First-principles data

DFT-r2SCAN run on Hf₂Ti₂C₃(001) surface [C2/m] (remark: on (001), O next to Hf and Ti, H to C) finished: r2SCAN final-state (FS) energy of H₂O split into neighbouring adsorbates = -3.24 eV
DFT-r2SCAN run on Mn₅Fe(010) surface [Cmmm] (remark: on (010), next to Mn) finished: r2SCAN final-state (FS) energy of H₂O split into neighbouring adsorbates = -1.56 eV
DFT-r2SCAN run on Ti₃TaN(100) surface [Pm-3m] (remark: on the TiTa side of (100), next to Ta and Ti) finished: r2SCAN final-state (FS) energy of H₂O split into neighbouring adsorbates = -3.17 eV
DFT-r2SCAN run on CaHfIr(001) surface [P4/nmm] (remark: on (001), O next to Ca, H to Ir) finished: r2SCAN final-state (FS) energy of H₂O split into neighbouring adsorbates = -2.35 eV
DFT-r2SCAN run on Hf₃AlN(130) surface [Cmcm] (remark: on (130), O next to Hf, H to Al and Hf) finished: r2SCAN final-state (FS) energy of H₂O split into neighbouring adsorbates = -3.09 eV
DFT-r2SCAN run on Sc₂Ti₂N₃(31-1) surface [C2/m] (remark: on (31−1), next to Sc and Ti) finished: r2SCAN final-state (FS) energy of H₂O split into neighbouring adsorbates = -3.13 eV
DFT-r2SCAN run on HfTiB₄(0001) surface [P6/mmm] (remark: on the Hf side of (0001), next to Hf) finished: r2SCAN final-state (FS) energy of H₂O split into neighbouring adsorbates = -3.93 eV
DFT-r2SCAN run on Ba₃ScSb₃(11-20) surface [R3c] (remark: on (11−20), O next to Ba, H to Ba, Sb and Sc) finished: r2SCAN final-state (FS) energy of H₂O split into neighbouring adsorbates = -1.44 eV
DFT-r2SCAN run on YRu₂B₂(101) surface [Fddd] (remark: on (101), O next to Y, H to B and Ru) finished: r2SCAN final-state (FS) energy of H₂O split into neighbouring adsorbates = -2.46 eV
DFT-r2SCAN run on rock-salt hafnium(IV) carbide(100) surface (remark: on (100), O next to Hf, H to C) finished: r2SCAN final-state (FS) energy of H₂O split into neighbouring adsorbates = -1.12 eV
DFT-r2SCAN run on Hf₅Zr₃N₂(20-1) surface [C2/m] (remark: on (20−1), O next to Hf and Zr, H to Hf) finished: r2SCAN final-state (FS) energy of H₂O split into neighbouring adsorbates = -3.74 eV
DFT-r2SCAN run on Hf₅Al₃C(10-10) surface [P6₃/mcm] (remark: on (10−10), O next to Al and Hf, H to Hf) finished: r2SCAN final-state (FS) energy of H₂O split into neighbouring adsorbates = -2.91 eV
DFT-r2SCAN run on MgMn₆Sn₆(0001) surface [P6/mmm] (remark: on (0001), O next to Mg and Mn, H to Mn) finished: r2SCAN final-state (FS) energy of H₂O split into neighbouring adsorbates = -1.83 eV